Computed values

1. monoclinic Hf-Nb compound HfNb11 (space group C2/m, monoclinic), neutral Hf on the Nb site (site 2 of 5), Nb-rich case, periodic cell with 36 atoms: DFT-r2SCAN energy of formation -0.1 eV
2. PtCuTe4 (space group P2/m), neutral Cu vacancy, 48-atom cell, from the pure elements: PET-MAD-S 1.6 (machine-learned potential) energy of formation 0.7 eV
3. LuLaO2 (space group R-3m), neutral H interstitial, 28-atom cell, from the pure elements: MACE-MPA-0 (machine-learned potential) energy of formation -0.3 eV
4. orthorhombic titanium iridium silicide TiIrSi (space group Pnma, orthorhombic), neutral Ti vacancy, 24-atom supercell, elemental reference states: PET-MAD-S 1.6 (machine-learned potential) energy of formation 3.4 eV
5. triclinic La-Ag-Ga compound La8AgGa2 (space group P-1, triclinic), neutral La vacancy (8-fold site), 33-atom supercell, elemental reference states: DFT-PBEsol energy of formation 0.8 eV
6. PdNi2Ge4 (space group R-3m), neutral Ge vacancy (6-fold site), 28-atom cell, from the pure elements: DFT-HSE06 (remark: doubtful: it includes the strain energy of another functional's geometry) energy of formation 1.9 eV
7. rhombohedral La2AsSe (space group R-3m, rhombohedral), neutral O interstitial, 28-atom supercell, elemental reference states: DFT-PBEsol energy of formation -3.8 eV
8. NaTl2AlF6 (space group Fm-3m), neutral Al vacancy, 40-atom cell, from the pure elements: r2SCAN+D3(BJ)-ATM energy of formation 13.2 eV
9. Ga6NAs4Sb (space group Cm), neutral As vacancy (site 4 of 4), 36-atom cell, from the pure elements: DFT (LDA) (remark: doubtful: it includes the strain energy of another functional's geometry) energy of formation 2.5 eV
10. trigonal V2FeAg2KO8 (space group P-3, trigonal), neutral K on the Ag site, 42-atom supercell, elemental reference states: r2SCAN+rVV10 (remark: not the ground state; doubtful: it includes the strain energy of another functional's geometry) energy of formation -2.8 eV
11. hexagonal Nb-Pt-Cu compound NbPtCu (space group P-6m2, hexagonal), neutral Pt vacancy, 36-atom supercell, elemental reference states: DFT-r2SCAN (remark: doubtful) energy of formation 2.1 eV
12. rhombohedral Sc-Ru-Rh-Sn compound Sc4RuRh2Sn (space group R-3m, rhombohedral), neutral Sc vacancy (11-fold site), 32-atom supercell, elemental reference states: r2SCAN+SOC (remark: doubtful: it includes the strain energy of another functional's geometry) energy of formation 2.4 eV
13. trigonal W3NbS5Se3 (space group P3m1, trigonal), neutral S vacancy (site 2 of 5), 36-atom supercell, elemental reference states: DFT (LDA) (remark: doubtful: it includes the strain energy of another functional's geometry) energy of formation 3.9 eV
14. monoclinic Ca-Au-Cu compound Ca6Au5Cu (space group C2/m, monoclinic), neutral Cu on the Ca site (next to 6 Au and 2 Cu), 36-atom supercell, elemental reference states: SevenNet-l3i5 (machine-learned potential) energy of formation 1.4 eV
15. Ag8P (space group I4/mmm), neutral Ag vacancy (next to 11 Ag and 1 P), 27-atom cell, Ag-rich: DFT-r2SCAN energy of formation 0.8 eV
16. rhombohedral titanium vanadium oxide TiV3O6 (space group R3m, rhombohedral), neutral Ti on the vanadium site (site 3 of 3), 30-atom supercell, elemental reference states: r2SCAN+D3(BJ) (remark: doubtful: it includes the strain energy of another functional's geometry) energy of formation -1.4 eV
17. trigonal La-In-Al compound La6In2Al (space group P31m, trigonal), neutral In vacancy, 27-atom supercell, elemental reference states: DFT-HSE06 (remark: doubtful: it includes the strain energy of another functional's geometry) energy of formation 1.5 eV
18. orthorhombic ordered GaP0.6As0.4 (space group Imm2, orthorhombic), neutral P vacancy (site 2 of 2), 50-atom supercell, elemental reference states: PET-OMat-S (machine-learned potential) energy of formation 3.1 eV
19. orthorhombic Hf2GeSiO8 (space group Cmmm, orthorhombic), neutral H interstitial, 24-atom supercell, elemental reference states: MACE-MPA-0 (machine-learned potential) energy of formation -0.2 eV
20. trigonal Zn5CdSeTe5 (space group P3m1, trigonal), neutral F interstitial, 36-atom supercell, elemental reference states: SevenNet-0 (machine-learned potential) energy of formation -2.3 eV
21. hexagonal ordered W0.25Mo0.75S2 (space group P-6m2, hexagonal), neutral Mo vacancy (site 2 of 2), 48-atom supercell, elemental reference states: r2SCAN+rVV10 (remark: doubtful: it includes the strain energy of another functional's geometry) energy of formation 7.1 eV
22. hexagonal Mg-Zn-Ga compound Mg14ZnGa (space group P-6m2, hexagonal), neutral Zn on the Mg site (next to 1 Ga, 10 Mg and 1 Zn), 48-atom supercell, elemental reference states: DFT-PBEsol energy of formation 0.1 eV
23. monoclinic ZrHfSe2Te2 (space group Pm, monoclinic), neutral Se on the Te site (site 1 of 4), 24-atom supercell, elemental reference states: HSE06+D3(BJ) (remark: doubtful: it includes the strain energy of another functional's geometry) energy of formation -0.6 eV
24. Ag4BiSb (space group F-43m), neutral Ag-on-Sb antisite, 48-atom cell, from the pure elements: MACE-MPA-0 (machine-learned potential) energy of formation -0.1 eV